Simulation summary

- MgAgGaSe2S in P1: optPBE-vdW energy of mixing from MgAgGaSe3 and MgAgGaS3 in the Cm structure -4.107 meV/atom